DFT results

Task: estimate the r2SCAN result for monoclinic CoIr2La8 (space group C2/m).
Answer: V/N 32.8 Å^3/atom